DFT results

alpha-PbO<sub>2</sub> in Pbcn, No. 60, p-type carriers by r2SCAN+SOC (remark: The undoped crystal's own electrons and holes change the coefficient by 10 μV/K or more up to 10²¹ per cm³ at 300 K, up to 10²¹ at 600 K and up to 10²¹ at 900 K, and the second set's often at heavier doping and lower temperature too. Those values, of which some even have their sign reversed, hang on the overlap, and on giving electrons and holes the same relaxation time. r2SCAN can close a real gap) => Seebeck coefficient α for a doping density of 1e+18/cm³ at room temperature -52 μV/K, Seebeck coefficient α for a doping density of 1e+19/cm³ at room temperature -45 μV/K, Seebeck coefficient α for a doping density of 1e+20/cm³ at room temperature 58 μV/K, Seebeck coefficient α for a doping density of 1e+21/cm³ at room temperature 145 μV/K
BaMg2Pb2 in P4/nmm by r2SCAN+SOC (remark: The undoped crystal's own electrons and holes change the coefficient by 10 μV/K or more up to 10²¹ per cm³ at 300 K, up to 10²¹ at 600 K and up to 10²¹ at 900 K, and the second set's often at heavier doping and lower temperature too. Those values, of which some even have their sign reversed, hang on the overlap, and on giving electrons and holes the same relaxation time. r2SCAN can close a real gap. HSE06 gives these bands no gap) => equilibrium electron-hole pair density of the undoped crystal at room temperature 7.4e+20 cm⁻³, equilibrium electron-hole pair density of the undoped crystal at 600 K 7.6e+20 cm⁻³, equilibrium electron-hole pair density of the undoped crystal at 900 K 8e+20 cm⁻³